First-principles data

crystal & space group & system & functional & remark & result \\
\hline
wurtzite GaN & P63mc & interstitial Ir, charge 0, spin 1/2, about Cs symmetry, nucleus: N with 4 Ga at 1.91 to 2.06 Å and 1 Ir at 2.44 Å, 2.44 Å from the atom with the most spin & hybrid DFT (HSE06) & - & isotropic ¹⁴N hfcc 1.49 MHz; ¹⁴N dipolar HFCC A_dip (A∥ = A_iso + 2A_dip) 2.82 MHz; ¹⁴N nuclear quadrupole coupling constant -0.69 MHz; asymmetry parameter η 0.11; spin-up minus spin-down electron count in the atom's Voronoi cell 0.050 electrons; PAW-sphere s spin population of the atom 0.001 electrons \\
In-P bond breaking by H2O, with assistance from NH3, in the water-solvated In(OH)2(H2O)-PH2 cluster model of InP & - & hydrolysis in 1 M etchant with 3 extra explicit solvent waters & PBE0-D3(BJ)/SMD//B3LYP-D4 & this method missed its lab check; the metal has fewer neighbors than in many solids, so may react far more easily than its film; the metal may hold too few waters; ωB97M-V's barriers on metals are below measured ones & common logarithm of the transition-state theory (TST) rate per bond per second in 1 molar etchant at 25 °C -4.0 \\
OH-terminated 4H-SiC(0001) (one OH per surface Si atom) & - & C atom (in CHF2; bonded to H and 2 F, and to O of the surface) of reacted CF2 (turned into CHF2 (with H from the slab, on O)), adsorbed at a surface density of 1.02 × 10¹⁴ per cm² & r²SCAN ΔSCF on r²SCAN+rVV10 geometries & an idealized termination; other products may be lower & BE(C 1s) relative to E_vac of the surface prior to adsorption (single-line experimental calibration) 295.78 eV; ΔBE(C 1s) vs. the substrate peak 8.13 eV; C 1s initial-state shift vs. the substrate line 5.83 eV; C 1s core-level shift from the substrate line (final-state part only) 2.30 eV \\
baddeleyite (zirconia) & - & C_O, 3-fold Zr-coordinated O site, mean distance 2.09 Å, total magnetic moment 1 μB for q = +5 and 0 μB for q = +4, metastable configuration for q = +4 & DFT (r2SCAN) & it has rearranged away from the named sites; one charge is never the lowest (negative U); the host also self-traps holes; such energies were too low in their lab check & vertical emission energy for radiative capture of a hole by the defect in charge state +4 0.27 eV; vertical photoionisation energy for hole release from charge state +5 3.38 eV \\